Simulation summary

r2SCAN gives Ni3InAs (space group Pmmn, #59) an energy width ΔE of the hyperbolic window of 0.00 eV and an average interband contribution to Im(ε) in the 800–2500 nm range of 34.
r2SCAN+rVV10 predicts that BaLaSe2 (space group P6_3/mmc, #194) has an energy width ΔE of the hyperbolic window of 0.00 eV and an average interband contribution to Im(ε) in the 800–2500 nm range of 5.2.
r2SCAN gives BaCu6Si2 (space group P4/mmm, #123) an energy width ΔE of the hyperbolic window of 0.00 eV and an average interband contribution to Im(ε) in the 800–2500 nm range of 30.
r2SCAN gives Hf3CuAu2Zn3 (space group P-62m, #189) an energy width ΔE of the hyperbolic window of 0.15 eV and an average interband contribution to Im(ε) in the 800–2500 nm range of 32.
r2SCAN predicts that La2RhCu4Ga3 (space group P-4m2) has an energy width ΔE of the hyperbolic window of 0.00 eV and an average interband contribution to Im(ε) in the 800–2500 nm range of 41.
r2SCAN predicts that PdAgGa4 (space group Fddd, #70) has an energy width ΔE of the hyperbolic window of 0.00 eV and an average interband contribution to Im(ε) in the 800–2500 nm range of 25.
r2SCAN gives Sr2Pt4Ga3Sn (space group P-4m2) an energy width ΔE of the hyperbolic window of 0.00 eV and an average interband contribution to Im(ε) in the 800–2500 nm range of 41.
r2SCAN predicts that Mg2CuIn (space group I4/mmm, #139) has an energy width ΔE of the hyperbolic window of 0.00 eV and an average interband contribution to Im(ε) in the 800–2500 nm range of 50.
r2SCAN gives NbMo (space group Cmmm, #65) an energy width ΔE of the hyperbolic window of 0.00 eV and an average interband contribution to Im(ε) in the 800–2500 nm range of 36.
r2SCAN predicts that Mg5Pt4In (space group P4/mmm) has an energy width ΔE of the hyperbolic window of 0.00 eV and an average interband contribution to Im(ε) in the 800–2500 nm range of 47.
r2SCAN+rVV10 predicts that BaAuSb3 (space group P2_1/m, #11) has an energy width ΔE of the hyperbolic window of 0.50 eV and an average interband contribution to Im(ε) in the 800–2500 nm range of 22.
r2SCAN gives Nb12In3Si (space group Pmmm) an energy width ΔE of the hyperbolic window of 0.00 eV and an average interband contribution to Im(ε) in the 800–2500 nm range of 47.
r2SCAN gives La3Ga4Si4 (space group C2/m, #12) an energy width ΔE of the hyperbolic window of 0.00 eV and an average interband contribution to Im(ε) in the 800–2500 nm range of 39.
r2SCAN gives PdSn5As4 (space group I4/mmm, #139) an energy width ΔE of the hyperbolic window of 0.00 eV and an average interband contribution to Im(ε) in the 800–2500 nm range of 61.
r2SCAN+rVV10 predicts that La3AlSe2 (space group Immm, #71) has an energy width ΔE of the hyperbolic window of 0.00 eV and an average interband contribution to Im(ε) in the 800–2500 nm range of 24.
r2SCAN predicts that Sr2Ir4ZnGa3 (space group P-4m2, #115) has an energy width ΔE of the hyperbolic window of 0.00 eV and an average interband contribution to Im(ε) in the 800–2500 nm range of 34.